monoclinic hafnium(IV) oxide (P21/c), N interstitial adjacent to the H interstitial, charge -1, spin 1/2, about C1 symmetry, nucleus: Hf with 7 O at 2.05 to 2.36 Å and 1 N at 2.32 Å, 2.32 Å from the atom with the most spin by HSE06 (remark: this charge is never the stable one) → net unpaired spin inside the atomic Voronoi polyhedron 0.028 electrons, s-orbital spin population in the atom's PAW sphere 0.001 electrons, p-projected spin magnetization within the atom's PAW sphere 0.003 electrons, d-projected spin magnetization within the atom's PAW sphere 0.023 electrons